Cs2TiI2Br4 in I4/mmm; PBEsol; average volume per atom 36 Å³ per atom
WRh₇ in Fm-3m, #225; GFN1-xTB (tight binding); VRH shear modulus G 103.3 GPa; polycrystalline Young's modulus (Hill) 267.2 GPa; elastic tensor component C11 331.9 GPa; elastic tensor component C12 156.3 GPa; elastic tensor component C44 115.2 GPa; Poisson's ratio (Voigt–Reuss–Hill average) 0.293